* D022 Al3Nb, substitutional Na on the Al site (site 2 of 2), Na doping level: 3.7%: r2SCAN density of states within about 0.4 eV of the Fermi level 0.273 states/eV per atom
* orthorhombic YGe(100) surface (space group Pnma, No. 62), slab thickness = 11.8 Å: optB86b-vdW (remark: doubtful: it includes the strain energy of another functional's geometry) surface energy 1.7 J/m²
* BaAuAgGe2 (space group I-4m2), neutral Ge vacancy, 25-atom cell: HSE06 density of states within about 0.4 eV of the Fermi level 0.315 states/eV per atom
* tetragonal GaCu2LaGe (space group I4mm, No. 107): r2SCAN density of states within about 0.4 eV of the Fermi level 0.368 states/eV per atom
* monoclinic GaCsSe2 (space group C2/c, No. 15), neutral Cs monovacancy, calculated in a cell of 32 atoms: r2SCAN mean outward shift of the defect site's first shell of neighbours 0.018 Å, largest shift of a host atom 0.290 Å
* trigonal Zr3S5Te (space group P31m, No. 157), free-standing 2D crystal, 1L: HSE06+D3 electron affinity 4.9 eV
* cubic KCsSiH6(110) surface (space group F-43m, No. 216), slab thickness = 8.6 Å: MS-B86bl (remark: doubtful: it includes the strain energy of another functional's geometry) surface energy 0.1 J/m²
* monoclinic NiPS(010) surface (space group P2_1/c, No. 14), slab thickness = 5.5 Å: r2SCAN surface energy 0.7 J/m²